Task: estimate the r²SCAN on HSE06 geometries result for W incorporated on the Hf sublattice neighboring Si incorporated on the Hf sublattice (WHf–SiHf) in baddeleyite-type HfO2 (charge -1, spin 1/2, about C1 symmetry, nucleus: O with 2 Hf at 2.03 to 2.09 Å and 1 W at 2.09 Å, 2.09 Å from the atom with the most spin) (remark: may be spin-contaminated; in a test radical the isotropic part was over 25% off the all-electron value).
Answer: isotropic part of the ¹⁷O hyperfine tensor -4.07 MHz and anisotropic part b of the ¹⁷O hyperfine interaction (A∥ = a_iso + 2b) -5.05 MHz

Task: estimate the r²SCAN molecular dynamics result for the recoil ejection of OSiCl3 from the surface of α-quartz SiO2(0001) originally carrying 9.7 geminal silanols per square nanometre, with Cl in place of OH at 9.7 per square nanometre (OSiCl3 with 1 O-Si bond to the surface given 21.11 eV of translational energy straight out along the normal, its O starting 2.95 Å under the highest atom, single run in a 1.44 nm² cell at 0 K).
Answer: maximum magnitude of the restoring force acting on the outgoing OSiCl3 7.48 eV/Å, OSiCl3 displacement along the outward normal at peak force 1.61 Å, OSiCl3 desorption angle, measured from the normal as it comes clear 20 deg, in-plane translational energy of OSiCl3 on leaving the surface 0.52 eV, kinetic energy of the OSiCl3 group about its centre of mass as it comes free 2.33 eV and Ek(slab) when the OSiCl3 gets clear of the surface 3.61 eV